Calculated properties

InB5P3As3 [Cm]
functional: HSE
average DOS within approximately ±0.4 eV of the Fermi level: 0.094 states/eV per atom

Hf4Sb2AsP [P-3m1], (11-20) face, 9.5 Å thick layer
functional: HSE
WF: 4.0 eV

Y2GeCl2, S_Cl center in a sheet, 1 in every 14 substituted
functional: r²SCAN
substitution energy: 0.9 eV

Al5NP4 [I-4], neutral P_Al center (next to 4 P), periodic cell with 30 atoms
functional: TPSS
total spin magnetic moment of the cell: 0.051 μB
max. atomic spin moment ms: 0.005 μB

TiZrHf6N2 [Fm-3m]
functional: SevenNet-0 (machine-learned potential)
Voigt–Reuss–Hill shear modulus: 44.99 GPa
E_Hill: 124.8 GPa
highest phonon frequency at q = 0 for the cell used in the calculation: 466.5 cm⁻¹
ΔE_mix vs. Pm-3m Hf3ZrN and Pm-3m Hf3TiN: -0.059 meV/atom
Poisson's ratio from the Hill-averaged bulk and shear moduli: 0.387
vL (polycrystal): 4.699 km s⁻¹

monazite-type calcium selenate, neutral V_Ca center, periodic cell with 24 atoms
functional: HSE
remark: doubtful: a hybrid seldom loses a moment, so this one has probably kept a false state from its start
calculated largest gap near EF: 3.183 eV
calculated highest occupied to lowest unoccupied eigenvalue gap: 0.183 eV
total spin magnetic moment of the cell: 0.000 μB
max. atomic spin moment ms: 0.572 μB

CuNb2Se6 [C2/m]
functional: r2SCAN+D3(BJ)
volume per atom: 22 Å^3/atom

ZnCsAs [P-6m2]
functional: GGA-PBEsol
θD^el: 219.7 K

KAuTe2 [P4/mbm], (100) surface, 8.0 Å film
functional: r²SCAN
surface energy: 0.1 J/m^2

Mg2Hg3Zn2Te7 [Cm], Sb substituting for Te (site 5 of 7), 14.3% Sb
functional: LDA
calculated highest occupied to lowest unoccupied eigenvalue gap: 0.000 eV

D019 Ir3Mo, Zn_Ir center, 1 in every 18 substituted
functional: HSE
average DOS within approximately ±0.4 eV of the Fermi level: 0.485 states/eV per atom

SnPd6Mg5 [P2/m]
functional: HSE
remark: doubtful: it includes the strain energy of another functional's geometry
formation energy from the elements: -0.9 eV per atom

A15 V3Au [Pm-3n], La substituting for V, 1 in 24
functional: rMS-RPBEl
average DOS within approximately ±0.4 eV of the Fermi level: 1.261 states/eV per atom

RhNi3Pt [Cm]
functional: MACE-MPA-0 (machine-learned potential)
Voigt–Reuss–Hill shear modulus: 88.56 GPa
E_Hill: 234.0 GPa
highest phonon frequency at q = 0 for the cell used in the calculation: 213.7 cm⁻¹
ΔE_mix vs. I4/m RhNi4 and I4/m RhPt4: -31.02 meV/atom
Poisson's ratio from the Hill-averaged bulk and shear moduli: 0.321
vL (polycrystal): 5.214 km s⁻¹

Rb2CrF6 [Fm-3m], neutral F vacancy, 36-atom cell
functional: HISS
total spin magnetic moment of the cell: 9 μB
max. atomic spin moment ms: 2.475 μB

MgAl2O4 [Cmcm]
functional: DD-PBE0
calculated largest gap near EF: 8.699 eV
calculated highest occupied to lowest unoccupied eigenvalue gap: 8.699 eV

In2BiSe4 [Imma], Sb substituting for Se (next to 1 Bi and 3 In), 1 in 16
functional: r²SCAN
average DOS within approximately ±0.4 eV of the Fermi level: 0.211 states/eV per atom

YPd4Sb2 [P42/mnm]
functional: r²SCAN
average DOS within approximately ±0.4 eV of the Fermi level: 0.482 states/eV per atom

Ba8Au2AgP [P2/m], neutral Au vacancy, 24-atom cell, from the pure elements
functional: optB88-vdW
remark: doubtful: it includes the strain energy of another functional's geometry
formation energy: 1.8 eV

ZnMgO2 [Pmc21], (010) face, 5.6 Å thick layer
functional: WC
valence band maximum below the vacuum level: 5.3 eV

Zn6S5Te [C2]
functional: HISS
average electron effective mass: 0.20 m_e

PtBaTe [P63/mmc]
functional: GGA-PBEsol
K0: 65 GPa

Sn4CuAg4Au [Pm], Pb_Sn center (next to 4 Ag, 1 Au, 2 Cu and 3 Sn), doped with 12.5% lead
functional: GGA-PBEsol
unit-cell parameter a: 5.904 Å
lattice constant b: 4.620 Å
cell length c: 7.698 Å
doped-site bond distance d_avg, averaged over the 10 nearest neighbours: 2.992 Å
relative change in volume per atom: 0.972 %

SnGe2Si3N8 [Cc]
functional: r²SCAN
mean bond length at the Ge site for 4-fold coordination: 1.841 Å
mean bond length at the Sn site for 4-fold coordination: 2.003 Å